Calculated properties

compound; space group; case; functional; result
ZnZrP; P31m, No. 157; P-site S (next to 3 Zn and 6 Zr), 1 in 9; GGA-PBE; substitutional energy 0.7 eV
Mg2STe; Cm; (010) surface, 10.8 Å film; PW91; IP 5.7 eV